| Compound | Symmetry | System | Theory | E_vac − E_VBM [eV] |
|---|---|---|---|---|
| PbMg2S3 (11-20) | P-3m1 | 7.6 Å thin film | HISS | 5.6 |